| formula | symmetry | system | theory | remark | result |
|---|---|---|---|---|---|
| NdReGe (neodymium rhenium germanide) | P4/nmm, #129 | - | r2SCAN | - | spin polarisation in the vicinity of the Fermi level 45.31 %; largest atomic spin magnetic moment 2.959 Bohr magnetons |
| YCo3Ni2 | P6/mmm | - | PBEsol | - | spin polarisation in the vicinity of the Fermi level -55.44 %; largest atomic spin magnetic moment 1.452 Bohr magnetons |
| Mn2Ga2Se5 | - | sheet, two layers, parallel, Se over Se | LDA | doubtful | spin polarisation in the vicinity of the Fermi level -4.63 % |
| Sc6Ru4FeCo | P4/mmm | 1 + 1 superlattice | HSE06 | - | spin polarisation in the vicinity of the Fermi level -9.76 %; largest atomic spin magnetic moment 2.979 Bohr magnetons |
| Mn4FeCoGe2 (manganese iron cobalt germanide) | P-4m2, #115 | 2 + 2 superlattice | PBEsol | doubtful: the average over energy may be far from the value at the Fermi level itself, and can even change the other way | spin polarisation in the vicinity of the Fermi level 58.94 % |
| ordered Hf0.5Ti0.5Cl3 | P-31m, #162 | - | rev-vdW-DF2 | doubtful: the k-mesh, or the interpolation on it, may be too coarse | spin polarisation in the vicinity of the Fermi level 49.52 %; largest atomic spin magnetic moment 0.503 Bohr magnetons |
| intermetallic Li2Au2Ni | Pmmn, #59 | 2 + 2 superlattice | PBEsol | - | spin polarisation in the vicinity of the Fermi level -21.24 % |
| BaEuZn4Si3Ge | Amm2, #38 | 1 + 1 superlattice | PBEsol | - | spin polarisation in the vicinity of the Fermi level 57.50 %; largest atomic spin magnetic moment 6.807 Bohr magnetons |